First-principles data

Task: estimate the DD-PBE0 result for low-density a-InGaZnO4 containing one V_O, ρ = 5.24 g cm⁻³ (168-atom supercell, sample 2, EF at the CBM, referenced to ½O2) (remark: a learned potential made the glass; not checked against measurements).
Answer: min. E_f over sites (charge state +2) 3.36 eV and min. E_f over sites (charge state 0) 2.19 eV